Calculated properties

According to Boltzmann equation in PET-OMat, on a structure that the potential relaxed and DFT didn't, hexagonal EuTa2WS6 in #174 (temperature: 300) has a mean lattice thermal conductivity κ_L at 300 K (BTE, machine learning potential) of 11.78 W/(m K), a MLIP-BTE lattice thermal conductivity κ_L in the best-conducting direction at 300 K of 15.47 W/(m K), a lattice contribution to the thermal conductivity at 300 K, minimized over direction (Boltzmann equation, ML interatomic potential) of 4.41 W/(m K), a lattice thermal conductivity anisotropy ratio κ_max/κ_min at 300 K (BTE, machine-learned potential) of 3.51, a directionally averaged lattice thermal conductivity κ_L of the isotopically pure crystal at 300 K from the phonon BTE with an ML potential of 12.05 W/(m K) and a MLIP-BTE average phonon linewidth normalized by frequency at 300 K of 0.32 %.
At the Boltzmann equation in PET-MAD, on a structure that the potential relaxed and DFT didn't level, Sc25Pt4Au21Sn21Sb4 in R3m (temperature: 300) shows a mean lattice thermal conductivity κ_L at 300 K (BTE, machine learning potential) of 7.93 W/(m K), a MLIP-BTE lattice thermal conductivity κ_L in the best-conducting direction at 300 K of 8.92 W/(m K), a lattice contribution to the thermal conductivity at 300 K, minimized over direction (Boltzmann equation, ML interatomic potential) of 7.43 W/(m K), a lattice thermal conductivity anisotropy ratio κ_max/κ_min at 300 K (BTE, machine-learned potential) of 1.20, a directionally averaged lattice thermal conductivity κ_L of the isotopically pure crystal at 300 K from the phonon BTE with an ML potential of 7.95 W/(m K) and a MLIP-BTE average phonon linewidth normalized by frequency at 300 K of 0.71 %.
According to Boltzmann equation in PET-MAD, on a structure that the potential relaxed and DFT didn't, triclinic Ba2Sc2GeS6 in #2 (temperature: 300) has a mean lattice thermal conductivity κ_L at 300 K (BTE, machine learning potential) of 0.98 W/(m K), a MLIP-BTE lattice thermal conductivity κ_L in the best-conducting direction at 300 K of 1.44 W/(m K), a lattice contribution to the thermal conductivity at 300 K, minimized over direction (Boltzmann equation, ML interatomic potential) of 0.61 W/(m K), a lattice thermal conductivity anisotropy ratio κ_max/κ_min at 300 K (BTE, machine-learned potential) of 2.36, a directionally averaged lattice thermal conductivity κ_L of the isotopically pure crystal at 300 K from the phonon BTE with an ML potential of 0.98 W/(m K) and a MLIP-BTE average phonon linewidth normalized by frequency at 300 K of 4.90 %.
According to Boltzmann equation in PET-OMat, on a structure that the potential relaxed and DFT didn't, rhombohedral silver iron oxide (AgFeO2) in #166 (temperature: 300, grain: 50) has a mean lattice thermal conductivity κ_L at 300 K (BTE, machine learning potential) of 19.67 W/(m K), a MLIP-BTE lattice thermal conductivity κ_L in the best-conducting direction at 300 K of 25.80 W/(m K), a lattice contribution to the thermal conductivity at 300 K, minimized over direction (Boltzmann equation, ML interatomic potential) of 16.60 W/(m K), a lattice thermal conductivity anisotropy ratio κ_max/κ_min at 300 K (BTE, machine-learned potential) of 1.55, a directionally averaged lattice thermal conductivity κ_L of the isotopically pure crystal at 300 K from the phonon BTE with an ML potential of 19.86 W/(m K) and a MLIP-BTE average phonon linewidth normalized by frequency at 300 K of 1.69 %.